DFT results

- Re (0001) deposited on CaZrO₃ (001): r²SCAN+rVV10 (remark: this method failed a lab check: a work of adhesion's change between two substrates) ideal work of separation 1.68 J/m2, metal–substrate work of adhesion W_a (not exceeding 2σ_metal) 1.68 J/m2, equilibrium wetting angle θ_eq 119 deg
- P63/mmc WS2(0001) on P42/mnm MgF2(101): r²SCAN+rVV10 ideal work of separation 0.29 J/m2, minimum atom–atom distance between film and substrate 2.99 Å, interface dipole Δ -0.11 eV